Relaxed structures from a DFT study of B on C's site near the interface of SiO2 on the polar faces of 4H-SiC

They can include metastable forms and reference structures, such as a clean host or a free molecule. Learned potentials proposed many of the starting structures, and made any amorphous part.

A periodic cell (BC181H16O126Si240, net moment 1 μB), relaxed in HSE06:
564
Lattice="10.6704 11.089 0 -11.524 11.089 0 -0.8096 0.6209 25.9901" pbc="T T T"
C 4.058 4.633 0.512
C 3.631 15.723 0.513
C -7.93 7.625 0.638
C 3.166 7.624 0.638
C 0.969 5.3 0.734
C -4.943 6.863 0.713
C 6.154 6.863 0.713
C -2.825 9.031 0.713
C 8.272 9.031 0.713
C -3.561 12.136 0.743
C 7.536 12.135 0.743
C -6.59 12.722 0.659
C 4.507 12.723 0.659
C 0.542 16.389 0.734
C 1.886 2.381 0.774
C -1.084 3.052 0.804
C -1.914 6.068 0.816
C 0.181 8.29 0.815
C -5.793 9.817 0.793
C 5.304 9.817 0.792
C -8.78 10.561 0.773
C 2.317 10.561 0.771
C -0.674 11.203 0.779
C 10.424 11.202 0.782
C 1.46 13.47 0.772
C -1.51 14.141 0.802
C -4.492 14.979 0.79
C 6.605 14.979 0.789
C -2.34 17.156 0.816
C -0.245 19.378 0.816
Si 2.75 5.851 1.18
Si -7.897 13.986 1.244
Si 3.2 13.987 1.244
Si 2.324 16.941 1.181
Si -6.223 8.087 1.342
Si 4.874 8.086 1.341
Si -4.064 10.327 1.282
Si 7.033 10.326 1.281
Si -5.789 16.218 1.302
Si 5.308 16.219 1.302
Si 0.606 3.579 1.398
Si -2.361 4.32 1.401
Si -0.227 6.585 1.446
Si -3.245 7.322 1.358
Si 1.894 8.819 1.353
Si -1.117 9.5 1.387
Si -7.064 11.043 1.373
Si 4.033 11.044 1.371
Si -10.065 11.751 1.394
Si 1.032 11.751 1.392
Si -4.928 13.265 1.362
Si 6.169 13.265 1.361
Si 0.18 14.669 1.397
Si -2.788 15.409 1.401
Si -0.654 17.673 1.446
Si -3.672 18.41 1.358
Si 1.467 19.908 1.355
Si -1.544 20.588 1.388
Si -1.892 12.455 1.51
Si 9.205 12.454 1.511
C 2.75 5.842 3.129
C 2.323 16.933 3.131
C -3.222 7.32 3.239
C -6.22 8.073 3.224
C 4.876 8.072 3.222
C 1.905 8.805 3.238
C -4.063 10.313 3.199
C 7.034 10.313 3.197
C -7.063 11.036 3.249
C 4.034 11.037 3.247
C -4.93 13.24 3.245
C 6.167 13.241 3.244
C -7.904 13.987 3.169
C 3.193 13.988 3.168
C -5.797 16.2 3.201
C 5.3 16.202 3.201
C -3.649 18.408 3.239
C 1.478 19.895 3.24
C 0.619 3.609 3.273
C -2.362 4.358 3.271
C -0.222 6.572 3.297
C -1.098 9.522 3.267
C -10.056 11.757 3.271
C 1.041 11.758 3.269
C -1.922 12.477 3.342
C 9.175 12.477 3.342
C 0.192 14.698 3.272
C -2.789 15.446 3.271
C -0.649 17.661 3.298
C -1.525 20.61 3.267
Si 2.341 4.126 3.826
Si 4.447 6.34 3.826
Si -4.506 8.573 3.839
Si 6.591 8.572 3.838
Si -6.215 14.476 3.848
Si 4.882 14.477 3.846
Si 1.914 15.216 3.826
Si 4.02 17.431 3.827
Si 0.21 1.896 3.928
Si -0.653 4.845 3.897
Si -3.661 5.596 3.858
Si 1.497 7.072 3.854
Si -1.516 7.805 3.893
Si -7.491 9.308 3.87
Si 3.606 9.307 3.868
Si 0.618 10.027 3.885
Si -2.372 10.751 3.905
Si 8.725 10.751 3.903
Si -5.353 11.518 3.867
Si 5.744 11.519 3.865
Si -8.339 12.268 3.862
Si 2.758 12.269 3.86
Si -0.217 12.985 3.927
Si -3.226 13.722 3.896
Si 7.871 13.723 3.894
Si -1.079 15.933 3.898
Si -4.088 16.684 3.858
Si 1.07 18.161 3.856
Si -1.944 18.893 3.893
Si 0.191 21.115 3.886
C 2.344 4.125 5.736
C -3.656 5.598 5.747
C 4.452 6.342 5.727
C 1.494 7.072 5.747
C -4.508 8.567 5.737
C 6.589 8.566 5.735
C -6.212 14.469 5.746
C 4.886 14.472 5.744
C 1.916 15.217 5.734
C -4.083 16.685 5.748
C 4.026 17.434 5.729
C 1.067 18.163 5.75
C 0.201 1.898 5.799
C -0.654 4.85 5.773
C -1.512 7.809 5.773
C -7.49 9.305 5.762
C 3.607 9.304 5.759
C 0.622 10.03 5.776
C -2.373 10.755 5.783
C 8.725 10.755 5.78
C -5.354 11.506 5.757
C 5.743 11.507 5.753
C -8.34 12.262 5.762
C 2.758 12.264 5.76
C -0.226 12.988 5.798
C -3.227 13.721 5.775
C 7.871 13.723 5.771
C -1.081 15.939 5.774
C -1.94 18.897 5.773
C 0.194 21.119 5.778
Si 0.641 3.629 6.381
Si -2.369 4.363 6.372
Si 2.763 5.843 6.382
Si -0.215 6.579 6.371
Si -3.232 7.33 6.362
Si -6.212 8.069 6.371
Si 4.884 8.065 6.366
Si 1.908 8.797 6.387
Si -1.085 9.533 6.401
Si -4.082 10.278 6.397
Si 7.016 10.278 6.392
Si -7.06 11.027 6.391
Si 4.037 11.027 6.388
Si -10.042 11.758 6.405
Si 1.056 11.759 6.402
Si -1.944 12.485 6.388
Si 9.152 12.485 6.385
Si -4.938 13.226 6.379
Si 6.16 13.228 6.374
Si -7.911 13.982 6.388
Si 3.186 13.984 6.384
Si 0.215 14.719 6.382
Si -2.796 15.451 6.374
Si -5.795 16.2 6.36
Si 5.302 16.202 6.359
Si 2.336 16.935 6.383
Si -0.643 17.668 6.372
Si -3.661 18.417 6.362
Si 1.481 19.888 6.39
Si -1.514 20.621 6.4
C -2.365 4.361 8.248
C -5.37 5.117 8.241
C -0.21 6.584 8.244
C -3.234 7.337 8.236
C -5.797 16.2 8.241
C -0.638 17.673 8.246
C -3.663 18.423 8.236
C 0.645 3.629 8.257
C 2.76 5.841 8.278
C -6.21 8.068 8.264
C 4.886 8.06 8.256
C -9.19 8.8 8.279
C 1.908 8.795 8.273
C -1.082 9.539 8.284
C -4.081 10.282 8.287
C 7.017 10.282 8.278
C -7.061 11.023 8.286
C 4.036 11.022 8.281
C -10.044 11.761 8.292
C 1.055 11.764 8.288
C -1.944 12.482 8.259
C 9.15 12.482 8.256
C -4.942 13.216 8.259
C 6.157 13.22 8.252
C -7.91 13.975 8.284
C 3.187 13.981 8.279
C 0.221 14.72 8.259
C -2.792 15.448 8.25
C 2.333 16.935 8.279
C -1.513 20.626 8.282
Si -1.056 3.107 8.846
Si -1.933 6.119 8.821
Si -1.481 14.197 8.848
Si -4.531 14.947 8.834
Si 6.566 14.951 8.83
Si -2.361 17.206 8.823
Si 1.054 5.347 8.909
Si -4.931 6.836 8.886
Si -7.907 7.57 8.915
Si 3.19 7.566 8.914
Si 0.201 8.302 8.9
Si -2.796 9.05 8.903
Si -5.786 9.787 8.921
Si 5.313 9.778 8.905
Si -8.764 10.525 8.914
Si 2.33 10.521 8.905
Si -11.761 11.268 8.906
Si -0.658 11.269 8.91
Si -3.647 12.009 8.915
Si 7.446 12.009 8.909
Si -6.64 12.742 8.939
Si 4.458 12.748 8.928
Si -9.613 13.491 8.923
Si 1.487 13.493 8.924
Si -7.489 15.697 8.916
Si 3.608 15.702 8.915
Si 0.628 16.438 8.911
Si -5.361 17.919 8.886
Si -0.228 19.392 8.9
Si -3.228 20.137 8.9
C -1.046 3.094 10.705
C -1.933 6.125 10.667
C -1.467 14.185 10.707
C -4.538 14.934 10.682
C 6.558 14.944 10.679
C -2.361 17.212 10.67
C 1.051 5.341 10.816
C -4.928 6.838 10.78
C -7.903 7.574 10.818
C 3.193 7.563 10.819
C 0.196 8.295 10.788
C -2.795 9.051 10.797
C -5.785 9.788 10.823
C 5.319 9.767 10.793
C -8.769 10.528 10.801
C 2.32 10.516 10.785
C -11.767 11.276 10.796
C -0.657 11.279 10.803
C -3.641 12.013 10.822
C 7.448 12.014 10.82
C 4.457 12.751 10.843
C -9.616 13.499 10.827
C 1.488 13.503 10.83
C -7.485 15.695 10.82
C 3.613 15.706 10.821
C 0.626 16.435 10.819
C -5.359 17.914 10.781
C -0.233 19.387 10.789
C -3.23 20.136 10.795
C -6.642 12.74 10.865
Si -2.364 4.359 11.084
Si -2.79 15.444 11.088
Si -1.514 1.427 11.448
Si -5.324 5.102 11.382
Si -0.257 6.562 11.392
Si -3.211 7.305 11.383
Si -9.201 8.804 11.415
Si 1.9 8.794 11.423
Si -1.074 9.547 11.397
Si -4.073 10.283 11.438
Si 7.01 10.281 11.425
Si 4.036 10.992 11.436
Si -10.053 11.766 11.404
Si 1.064 11.767 11.412
Si -1.932 12.516 11.449
Si -4.915 13.252 11.447
Si 6.175 13.26 11.435
Si -5.752 16.177 11.386
Si -0.685 17.653 11.394
Si -3.646 18.388 11.383
Si -1.514 20.633 11.39
Si 0.602 3.621 11.452
Si 2.764 5.839 11.451
Si -6.194 8.066 11.461
Si 4.898 8.054 11.465
Si -7.074 11 11.478
Si -7.922 13.989 11.497
Si 3.18 13.996 11.497
Si 0.18 14.712 11.456
Si 2.338 16.941 11.45
C -2.356 4.348 12.807
C -2.784 15.428 12.81
C -5.274 5.104 13.261
C -0.292 6.524 13.292
C -3.19 7.278 13.277
C -9.224 8.806 13.287
C 1.856 8.757 13.296
C -1.067 9.565 13.267
C -4.072 10.282 13.326
C 7 10.28 13.319
C -10.053 11.768 13.26
C 1.069 11.774 13.275
C -5.704 16.15 13.265
C -0.715 17.625 13.294
C -3.629 18.358 13.278
C -1.517 20.648 13.259
C -1.522 1.455 13.427
C 0.559 3.622 13.403
C 2.779 5.84 13.353
C 4.918 8.006 13.406
C -6.177 8.065 13.402
B 3.966 10.929 13.415
C -7.077 10.981 13.4
C -1.938 12.541 13.42
C -4.898 13.259 13.377
C 6.203 13.305 13.372
C 0.138 14.72 13.41
C 2.354 16.972 13.354
C -7.941 14.003 13.457
C 3.155 14.068 13.464
Si -0.903 4.795 13.837
Si -3.453 5.449 13.783
Si -1.494 7.819 13.841
Si -1.332 15.885 13.841
Si -3.889 16.521 13.786
Si -1.937 18.903 13.841
Si -2.732 2.901 13.868
Si -6.543 6.313 13.918
Si 4.552 6.264 13.919
Si 1.41 7.044 13.896
Si 0.642 10.046 13.891
Si -10.486 10.051 13.879
Si -2.361 10.775 13.926
Si 8.725 10.779 13.928
Si -3.166 13.97 13.867
Si 0.988 18.175 13.89
Si 0.22 1.873 13.989
Si 2.243 4.184 14.037
Si -4.429 8.531 13.956
Si 6.644 8.515 13.958
Si -7.544 9.221 14.029
Si -5.352 11.516 13.965
Si 5.8 11.592 13.995
Si -8.365 12.233 13.957
Si 2.739 12.335 14.041
Si -0.207 12.968 13.998
Si -6.172 14.488 13.957
Si 4.924 14.539 13.957
Si 1.813 15.319 14.038
Si 3.535 9.131 14.081
C -2.374 4.416 15.125
C -2.805 15.495 15.127
H 1.258 7.09 15.347
H 0.828 18.247 15.337
O -6.306 6.171 15.546
O -1.552 7.945 15.472
O -10.437 10.215 15.524
O 0.715 10.231 15.532
O -1.996 19.033 15.47
O 0.421 1.656 15.649
O 4.768 6.123 15.551
O -4.1 8.562 15.586
O 6.978 8.559 15.586
O -7.777 8.944 15.646
O -2.355 10.512 15.557
O 8.721 10.51 15.554
O -5.462 11.531 15.582
O 5.699 11.57 15.602
O -8.578 12.113 15.586
O -6.009 14.693 15.588
O 5.094 14.735 15.588
O 1.984 4.46 15.655
O 3.283 8.807 15.686
O 2.468 12.262 15.662
O -0.058 12.733 15.658
O 1.55 15.595 15.654
Si -2.605 9.002 16.122
Si -3.051 20.087 16.12
H -2.39 4.454 16.21
Si -10.001 11.632 16.214
Si 1.074 11.659 16.243
H -2.823 15.534 16.212
Si -6.356 15.969 16.519
Si 4.754 16.015 16.518
H -0.695 1.775 17.098
Si 2.381 5.08 17.106
Si -8.029 8.253 17.106
Si -5.317 11.838 17.147
H -1.168 12.841 17.074
Si 1.964 16.235 17.091
O 2.006 17.848 17.085
O 2.407 6.691 17.157
Si 3.04 8.185 17.162
Si 5.797 11.843 17.177
O -4.089 12.865 17.334
O 7.025 12.864 17.365
O -7.66 15.607 17.403
O 3.443 15.668 17.394
O -4.835 5.282 17.656
O -2.344 8.942 17.69
O -6.651 12.55 17.743
O -5.278 16.348 17.655
O -2.791 20.033 17.687
O -6.574 8.19 17.789
O 4.498 8.16 17.849
O -9.879 11.495 17.815
O 1.197 11.478 17.838
O 4.457 12.556 17.752
O -5.045 10.408 17.868
O 6.033 10.393 17.867
O -1.073 1.549 17.957
O -1.523 12.643 17.95
O -9.024 9.103 18.058
O 2.045 9.066 18.09
O 1.485 4.511 18.324
O 1.074 15.689 18.325
Si -2.932 13.249 18.393
Si 8.193 13.251 18.407
O -2.373 3.783 18.517
O -2.827 14.871 18.517
Si -5.53 9.066 18.638
O -2.148 6.482 18.721
Si 5.551 9.06 18.66
O -2.592 17.573 18.717
Si -2.714 7.988 18.935
Si -9.622 10.325 18.935
Si -3.149 19.081 18.938
O -4.325 8.066 19.029
Si 1.458 10.304 18.951
Si 4.111 13.313 19.146
O -4.758 19.163 19.053
Si -6.976 13.292 19.151
Si -5.225 5.041 19.251
O -8.538 13.662 19.314
O 2.55 13.701 19.269
Si -5.667 16.117 19.251
O -6.056 14.564 19.428
O 5.039 14.581 19.418
Si -2.401 5.075 19.494
Si -2.848 16.165 19.491
Si 1.448 14.809 19.647
Si 1.872 3.674 19.669
H -6.27 5.944 19.726
O 0.052 10.016 19.675
H -6.72 17.013 19.719
O -0.358 21.117 19.66
O -3.358 12.552 19.789
O 7.761 12.555 19.8
O -6.239 9.537 19.996
O 4.86 9.565 20.014
O -3.88 5.225 20.133
O -4.325 16.32 20.133
O 0.519 2.979 20.222
O -8.583 10.658 20.154
O 2.5 10.652 20.164
O 0.091 14.11 20.183
O -2.071 8.599 20.269
O -6.545 12.232 20.279
O 4.512 12.259 20.292
O -2.482 19.697 20.258
O -1.312 4.846 20.657
Si -7.036 10.753 20.67
Si 4.044 10.772 20.681
O -1.757 15.944 20.654
Si -1.024 9.686 20.83
Si -1.433 20.783 20.818
O 2.419 4.649 20.873
O 2.005 15.748 20.873
Si -0.52 3.594 21.314
O -1.863 10.976 21.325
O 9.254 10.981 21.326
Si -2.857 12.256 21.288
Si 8.25 12.253 21.301
Si -0.949 14.693 21.292
O -1.983 13.55 21.738
O -1.566 2.464 21.765
O 1.054 6.696 21.766
O 0.629 17.787 21.764
O -0.255 9.007 22.083
O -0.666 20.099 22.07
Si 1.653 5.244 22.178
O -6.578 10.675 22.223
O 4.504 10.694 22.233
O -4.18 12.032 22.214
O 6.919 12.019 22.214
Si 1.228 16.335 22.175
O 0.412 4.22 22.502
O -0.016 15.309 22.485
Si 0.194 7.629 22.77
Si -0.229 18.723 22.766
Si -5.477 11.527 23.069
Si 5.62 11.53 23.074
O -1.124 6.783 23.225
O -1.548 17.879 23.225
O 2.54 5.495 23.508
O 2.107 16.585 23.51
O -6.307 12.654 23.844
O 4.804 12.666 23.852
O 0.722 19.011 24.049
O -2.267 4.459 24.13
O 1.146 7.916 24.052
O -2.691 15.552 24.128
O -7.403 14.789 24.243
O 3.688 14.79 24.242
O -1.334 2.034 24.346
O -6.025 5.997 24.326
O -7.164 8.188 24.287
O -4.423 8.249 24.304
O 3.932 8.185 24.287
O -4.932 10.654 24.301
O 6.161 10.65 24.303
O -1.768 13.123 24.34
O -6.448 17.084 24.326
O -4.85 19.338 24.304
O -8.717 10.12 24.353
O 2.375 10.115 24.35
O -2.387 10.38 24.36
O -11.099 11.247 24.356
O -0.001 11.254 24.353
O -8.901 12.674 24.387
O 2.204 12.669 24.383
O -2.817 21.471 24.36
Si -1.506 5.873 24.495
Si -1.931 16.966 24.493
Si -7.844 16.263 24.616
Si 3.25 16.265 24.617
Si -5.782 7.517 24.837
Si 5.315 7.516 24.837
Si -8.658 8.566 24.779
Si 2.437 8.562 24.779
Si -7.446 13.293 24.765
Si 3.654 13.295 24.766
Si -3.784 9.677 24.85
Si 7.312 9.676 24.851
Si -9.6 11.324 24.923
Si 1.498 11.323 24.92
Si -1.466 11.631 24.908
Si 9.632 11.629 24.912
Si -2.298 3.122 25.073
Si -2.727 14.212 25.07
O -0.099 5.664 25.314
O -0.524 16.756 25.313
O -2.542 6.763 25.374
O -4.078 13.235 25.359
O 7.024 13.231 25.359
O -2.967 17.854 25.374
H 0.993 3.01 25.67
H -0.648 8.866 25.711
H -6.632 10.45 25.691
H 4.464 10.448 25.69
H 0.567 14.1 25.669
H -5.271 15.586 25.686
H 5.826 15.588 25.685
H -1.074 19.954 25.712
